DFT results

Formula & Symmetry & Case & Theory & Remark & Result \\
\hline
α-V2O5 & Pmmn & +3% biaxial strain in the (100) plane & LDA & doubtful: it relaxed to a cell whose proportions differ from the given one's by over 8% & strain-induced change in total energy 10.35 meV per atom; half-trace of the in-plane stress tensor (compression negative) 4.358 GPa \\
Pd$_3$Mo & R$\bar{3}$m & +6.75% shear deformation between [1$\bar{1}$00] and [11$\bar{2}$0] & EAM (force field) & - & strain-induced change in total energy 9.439 meV per atom; tangential stress 2.983 GPa \\
ordered CdS$_{0.25}$Se$_{0.75}$ & Pm & (001) plane strained biaxially by -1.6% & Stillinger-Weber (force field) & - & strain-induced change in total energy 4.926 meV per atom; half-trace of the in-plane stress tensor (compression negative) -1.876 GPa \\
ordered Mg$_{0.4}$Zn$_{0.6}$S & R3m & +3.38% shear deformation between [1$\bar{1}$00] and [11$\bar{2}$0] & BEEF-vdW & - & strain-induced change in total energy 2.055 meV per atom; tangential stress 0.912 GPa \\
HfO2 & Pca21 & +2.4% shear strain between [100] and [010] & r2SCAN & - & strain-induced change in total energy 2.744 meV per atom; tangential stress 3.281 GPa \\
In$_5$PAs$_2$Sb$_2$ & Imm2 & +2.4% shear deformation between [100] and [001] & PBEsol & - & strain-induced change in total energy 1.726 meV per atom; tangential stress 0.771 GPa \\
Al$_4$InP$_4$As & R3m & uniaxial [1$\bar{1}$00] strain of +2%, laterally clamped & r2SCAN & - & strain-induced change in total energy 4.073 meV per atom; uniaxial stress (tension positive) 2.932 GPa \\
KNaTa2O6 & Fm-3m & -4.5% biaxial strain in the (001) plane & PBEsol & - & strain-induced change in total energy 96.97 meV per atom; half-trace of the in-plane stress tensor (compression negative) -30.36 GPa \\
SnPtScLi & F$\bar{4}$3m & (001) plane strained biaxially by +2% & TPSS & - & strain-induced change in total energy 5.549 meV per atom; half-trace of the in-plane stress tensor (compression negative) 2.742 GPa \\
CaO$_2$ & C2/c & +3% [010] uniaxial strain & r2SCAN & - & strain-induced change in total energy 4.503 meV per atom; uniaxial stress (tension positive) 3.897 GPa \\
TiCrSi$_3$C$_5$ & P3m1 & under biaxial strain of +1% in the (0001) plane, other dimensions fixed & CHGNet 0.3.0 (machine-learned potential) & - & strain-induced change in total energy 2.650 meV per atom; half-trace of the in-plane stress tensor (compression negative) 3.619 GPa \\
K$_4$IBrCl$_2$F$_4$ & Amm2 & (001) plane strained biaxially by -4.5% & rev-vdW-DF2 & - & strain-induced change in total energy 14.31 meV per atom; half-trace of the in-plane stress tensor (compression negative) -2.023 GPa \\
hcp Ru & P6$_3$/mmc & -1.5% [0001] uniaxial strain & HSE06 & doubtful & strain-induced change in total energy 6.935 meV per atom \\
half-Heusler TiPtGe & F-43m & +1.6% biaxial strain in the (001) plane, other dimensions held & r2SCAN & - & strain-induced change in total energy 9.409 meV per atom; half-trace of the in-plane stress tensor (compression negative) 5.409 GPa \\
chalcopyrite ZnSiN$_2$ & - & (110) plane strained biaxially by +2% & PET-MAD-S 1.6 (machine-learned potential) & - & strain-induced change in total energy 11.03 meV per atom; half-trace of the in-plane stress tensor (compression negative) 8.316 GPa \\
AlB3N4 & Pm & -0.5% uniaxial strain along [001] & GFN1-xTB (tight binding) & - & strain-induced change in total energy 0.117 meV per atom; uniaxial stress (tension positive) -0.936 GPa \\
ordered Si$_{0.5}$Ge$_{0.125}$Sn$_{0.375}$ & Pmm2 & (010) plane strained biaxially by -0.8% & r²SCAN+SOC & - & strain-induced change in total energy 1.574 meV per atom; half-trace of the in-plane stress tensor (compression negative) -1.250 GPa \\
Sn4SiGe3 & Cm & +1% uniaxial strain along [001] & SevenNet-0+D3(BJ) (machine-learned potential) & - & strain-induced change in total energy 0.329 meV per atom; uniaxial stress (tension positive) 0.365 GPa \\
SnPb$_2$STe$_2$ & P3m1 & (0001) plane strained biaxially by -1.6% & PBEsol & - & strain-induced change in total energy 3.424 meV per atom; half-trace of the in-plane stress tensor (compression negative) -1.164 GPa \\
Al$_3$CuTi$_2$ & R$\bar{3}$m & under biaxial strain of +2.25% in the (11$\bar{2}$0) plane, other dimensions fixed & MACE-MPA-0 (machine-learned potential) & - & strain-induced change in total energy 13.45 meV per atom; half-trace of the in-plane stress tensor (compression negative) 5.853 GPa \\
AcSCl & F$\bar{4}$3m & (111) plane strained biaxially by -1% & r2SCAN & - & strain-induced change in total energy 1.370 meV per atom; half-trace of the in-plane stress tensor (compression negative) -0.754 GPa \\
thortveitite-type Sc$_2$Si$_2$O$_7$ & - & +0.5% [001] uniaxial strain & PBEsol & - & strain-induced change in total energy 0.149 meV per atom; uniaxial stress (tension positive) 0.838 GPa \\
AgTlTe & Pnma & +1.6% biaxial strain in the (001) plane & r2SCAN & - & strain-induced change in total energy 1.275 meV per atom; half-trace of the in-plane stress tensor (compression negative) 0.435 GPa \\
wurtzite ZnO & - & (10$\bar{1}$0) plane strained biaxially by -1.2% & r²SCAN+D4 & - & strain-induced change in total energy 1.942 meV per atom; half-trace of the in-plane stress tensor (compression negative) -2.099 GPa \\